{"formula": "NaBC4O8", "sg": "I-42m", "xc": "r2SCAN meta-GGA", "theoretical VBM–CBM gap [eV]": 4.14}
{"formula": "SrCaPb2S4", "sg": "P4mm", "xc": "r2SCAN meta-GGA", "theoretical VBM–CBM gap [eV]": 1.52}
{"formula": "LiCN", "sg": "Pmmn", "xc": "r2SCAN meta-GGA", "theoretical VBM–CBM gap [eV]": 4.57}
{"formula": "K2CaC2O6", "sg": "P-3m1", "xc": "HSE06 hybrid DFT", "theoretical VBM–CBM gap [eV]": 6.02}
{"formula": "RbY3S4", "sg": "R-3m", "xc": "r2SCAN meta-GGA", "theoretical VBM–CBM gap [eV]": 0.00}
{"formula": "SrGeSeS", "sg": "P2_1", "xc": "HSE06 hybrid DFT", "theoretical VBM–CBM gap [eV]": 1.91}
{"formula": "Zn6SiO8", "sg": "I-42m", "xc": "HSE06 hybrid DFT", "theoretical VBM–CBM gap [eV]": 3.32}
{"formula": "AgNaBr2", "sg": "P4/mmm", "xc": "HSE06 hybrid DFT", "theoretical VBM–CBM gap [eV]": 2.35}